Calculated properties

* Co₃Ge₄HfPd₃ in Pm: PET-OMat-S (machine-learned potential) ΔH_f -0.4 eV/atom
* As₂Mo₃P₆W in Cm: DFT (PBEsol) ΔH_f -0.5 eV/atom
* Ta6W2SeSTe14 in Pm: r2SCAN+rVV10 ΔH_f -0.4 eV/atom
* Fe₂Pd₃Pt₃ in Fmmm: vdW-DF-cx (remark: not the ground state; doubtful: it includes the strain energy of another functional's geometry) ΔH_f -0.1 eV/atom